First-principles data

[PBEsol] ordered In0.4Ga0.2Al0.4Sb (R3m, no. 160), pressurized to 1 GPa: volume = 30.6 Å³/atom